Within PBEsol+SOC, Sr$_2$CoO$_2$Cl$_2$ [I4/mmm] is found to have a density of states within about 0.2 eV of the Fermi energy of 0.473 states/eV per atom, a maximum local spin moment of 2.087 μB and a largest absolute orbital contribution to an atom's magnetic moment of 0.105 μB. Within vdW-DF-cx, the Sr-Rh-Zn compound SrRh$_2$Zn [R-3m] is found to have a density of states within about 0.2 eV of the Fermi energy of 0.775 states/eV per atom and an average electron speed at the Fermi level of 2.191 10⁵ m/s. the V-Cu compound V$_5$Cu [Cmmm] was studied in DFT-HSE06, where its density of states within about 0.2 eV of the Fermi energy equals 0.675 states/eV per atom, its shear modulus (VRH average) equals 44.03 GPa, its aggregate Young's modulus Y (VRH) equals 122.7 GPa, its isotropic Poisson ratio (VRH) equals 0.394, its polycrystalline longitudinal sound velocity equals 6.066 km s⁻¹ and its polycrystalline transverse sound velocity equals 2.539 km s⁻¹. NiCuTe [F-43m] (-1% biaxial strain in the (001) plane) was studied in HISS+SOC, where its density of states within about 0.2 eV of the Fermi energy equals 0.361 states/eV per atom, its average electron speed at the Fermi level equals 8.235 10⁵ m/s, its strain energy E$_s$ equals 0.647 meV atom⁻¹ and its direction-averaged in-plane stress σ$_{ip}$ (positive for tension) equals -0.741 GPa.